compound, symmetry, case, method, remark, result, expt.
(100)-oriented Ge2NiPd surface, Pmn21, 7.0 Å thick, PET-OMat-S (machine-learned potential), -, surface energy γ 1.10 J m-2, -
GeMg2N4Si, P21, "Vac_Ge⁰, 32-atom supercell", LDA, -, total magnetization of the cell 2 μB, -
SiGeN2O, Cc, -, MACE-MPA-0+D3(BJ) (machine-learned potential), -, ΔH_f -1.25 eV per atom, -
Al2C2HfNb3, P3m1, "Ta_Nb (site 2 of 3), 1/12 substitution", PBE, -, substitution energy 0.04 eV, -
MoN2Zr, P-6m2, -, r2SCAN, -, DOS within ~0.4 eV of E_F 0.389 states/eV per atom, -
CdPbSSe, R3m, -, SCAN, -, computed widest gap in the density of states around E_F 0.974 eV; computed electronic gap between occupied and empty levels 0.974 eV, -
Nb2CSb MAX phase, P63/mmc, "(11-20) surface, 6.6 Å film", r²SCAN+SOC, doubtful: it includes the strain energy of another functional's geometry, surface energy γ 1.87 J m-2, -
MgZnO2, P3m1, "N substituting for O (next to 1 Mg and 3 Zn), under +2.4% of biaxial strain in the (0001) plane, 8.33% N", PBE, -, computed widest gap in the density of states around E_F 1.183 eV; computed electronic gap between occupied and empty levels 0.000 eV, Mg0.5Zn0.5O (alloy): band gap 4.5 eV (film)
LaSnPb2, P4/mmm, -, PET-OMat-S (machine-learned potential), -, atomic volume 29.9 Å^3/atom, -
S3SeW2, P3m1, "H_i⁰, 24-atom supercell", PBE+D3(BJ), -, largest host-atom relaxation distance 0.086 Å, -
(001)-oriented rock-salt indium nitride surface, -, 9.3 Å thick, MACE-MPA-0 (machine-learned potential), -, surface energy γ 0.73 J m-2, -
(110)-oriented indium monotelluride surface, C2/m, 12.4 Å thick, PBEsol, -, ionization potential 5.17 eV, -
S3Se3Sn2Ti, -, 2D slab, SevenNet-l3i5 (machine-learned potential), -, ΔH_f -0.64 eV per atom, -
Cd3SSeTe, P3m1, "Ga_Cd (site 6 of 6), 1/18 substitution", PBEsol, "doubtful: the moment doesn't fit the electron count, so bands are partly filled on this k-mesh", total magnetization of the cell 0.556 μB; largest local magnetic moment (spin contribution) 0.090 μB, -
CoPtSi2, Pmc21, "(010) surface, 5.9 Å film", PW91, -, computed energy gap 0.00 eV, -
InGaAlSb3, P3m1, -, PET-OMAD-S+D3(BJ) (machine-learned potential), -, wavenumber of the lowest-lying optical phonon at the Brillouin zone centre (negative if imaginary) 31.77 1/cm, -
(100)-oriented C6Ta5V surface, C2/m, 19.8 Å thick, r2SCAN, doubtful: it includes the strain energy of another functional's geometry, surface energy γ 1.28 J m-2, -
C3GeSi4, Amm2, "As_Ge, 1/4 substitution", PBEsol, -, DOS within ~0.4 eV of E_F 0.107 states/eV per atom, -
(100)-oriented NbS4V surface, Cmmm, 16.4 Å thick, PBEsol, -, mean distance to the closest neighbouring atom 2.317 Å; separation of the film's two opposite outermost atomic planes 15.86 Å; min. internuclear distance 2.237 Å, -
AlGaLa2O6, R-3, -, PBE+D3, -, atomic volume 11.6 Å^3/atom, -
InS, C2/m, "sheet, 2 layers", PBE+D3(BJ), -, electron affinity (EA) 3.89 eV, -
CSi22Sn, P1, -, LDA, doubtful: it relaxed to a cell whose proportions differ from the given one's by over 8%, computed energy gap 0.28 eV, -
Ge5N8Si, Cc, -, r2SCAN, -, computed widest gap in the density of states around E_F 3.295 eV; computed electronic gap between occupied and empty levels 3.295 eV, -
Ba2N, R-3m, "(11-20) surface, 5.9 Å film", r2SCAN, -, DOS within ~0.2 eV of E_F 0.527 states/eV per atom, -
(11-20)-oriented Ga2NP surface, R3m, 5.3 Å thick, PBEsol, -, electron affinity (EA) 4.53 eV, -
η2-AlCu, C2/m, -, r2SCAN, -, DOS within ~0.2 eV of E_F 0.193 states/eV per atom, -
Ba2O6TiZr, Fm-3m, -, PBEsol, -, atomic volume 13.8 Å^3/atom, -
MnNiP, P-62m, "Cu_Ni, with 16.7% copper", PBEsol, -, length of lattice vector a 5.821 Å; lattice parameter c 3.373 Å; average distance from the dopant site to its 4 nearest neighbors 2.276 Å; volumetric strain based on volume per atom 0.447 %, -
corundum-type In2O3, R-3c, "(0001) surface, 4.9 Å film", PBE, -, ionization potential 5.59 eV, In2O3 (Ia-3): ionisation energy 8.15 eV
C11b AlCr2, -, -, PBE, -, DOS within ~0.4 eV of E_F 0.799 states/eV per atom, -
(11-20)-oriented zinc germanium nitride surface, R3m, 4.8 Å thick, PBE, -, mean distance to the closest neighbouring atom 1.852 Å; separation of the film's two opposite outermost atomic planes 3.651 Å; min. internuclear distance 1.775 Å, -
rhombohedral graphite (C), R-3m, "sheet, 2 layers", HSE06, doubtful, E_vac − E_F 4.33 eV, "C (graphene): work function 4.5 eV (monolayer, pristine, undoped)"